First-principles data

Calculations on a C atom (in C12H33HfN4; bonded to 2 H, N and C; C-N 1.45 Å, C-C 1.53 Å; one of 3 alike) of reacted Hf(NEtMe)4 (turned into C12H33HfN4 (with H from the slab, on O)) on Si(100)-(2×1), with one OH and one H on each dimer, and every OH on the same side of the row (coverage 0.42 per nm²) with r2SCAN+rVV10 (remark: other products may be lower) yield a minimum bond distance r_min(C–H) of 1.09 Å, a largest bonded C–H distance of 1.11 Å and a z − z(top heavy atom of the adsorbate-free surface) of 4.9 Å.
With LAK ΔSCF on r2SCAN geometries, we obtain for a Ga atom (neighbours O at 1.83, 1.84 and 1.92 Å; H at 1.62 Å; nearest metal In at 3.08 Å; 1.62 Å from the defect) at an O vacancy holding one H (charge +1; as H on metal; the missing O was bonded to 2 In and 1 Ga; nearest metals Ga at 1.8 Å, In at 2.2 Å, In at 3.0 Å, Ga at 3.7 Å and Ga at 3.7 Å) in a-InGaZnO4 (remark: not checked against measurements; a learned potential made the glass; without the cell's charged background, about 0.2 eV higher per unit of positive charge) a Ga 2p XPS binding energy shift vs. the mean over Ga atoms in the defect-free film of 0.33 eV.
Calculations on the initial uptake of tricarbonyl(1,3-cyclohexadiene)ruthenium after the inhibitor (dimethylamino)trimethylsilane (100 Pa; a full layer wherever it stays) on bare Ru(0001) versus methylated amorphous SiO2 (a model of SiOCH), with 2.8 Si-CH3 and 1.4 OH per nm² (precursor at 10 Pa) with transition-state theory on optB88-vdW//r2SCAN+rVV10 (no better than guessing on published processes) (remark: r2SCAN+rVV10 missed its lab check on sticking probabilities; first steps on ideal surfaces, not a film's selectivity; one patch of a glass that a learned potential made; the limits are for a further step that takes 1 s or no time; the slab may have a lower form; this approach missed its lab check on selectivity; uptake on Ru(0001) is rough; uptake on SiOCH may be too low) yield a lower limit of log10 of the uptake-rate ratio Ru(0001)/SiOCH at 150 °C of 15.1, a lower limit of log10 of the uptake-rate ratio Ru(0001)/SiOCH at 250 °C of 12.1, a lower limit of log10 of the uptake-rate ratio Ru(0001)/SiOCH at 350 °C of 10.1, an upper bound for the uptake rate on Ru(0001) relative to that on SiOCH, as log10, at 150 °C of 43.7, an upper bound for the uptake rate on Ru(0001) relative to that on SiOCH, as log10, at 250 °C of 35.4 and an upper bound for the uptake rate on Ru(0001) relative to that on SiOCH, as log10, at 350 °C of 29.8.
With transition-state theory on r2SCAN+rVV10, we obtain for Si/Cu(111) (single adatom) (remark: this method missed its lab check on barriers; only a scale, as the barrier is under 3 kT) a rate constant k_hop(25 °C) per path, easiest direction of 3.4e+11 s⁻¹, a rate constant k_hop(100 °C) per path, easiest direction of 5.5e+11 s⁻¹, a rate constant k_hop(250 °C) per path, easiest direction of 9.5e+11 s⁻¹ and a rate constant k_hop(400 °C) per path, easiest direction of 1.3e+12 s⁻¹.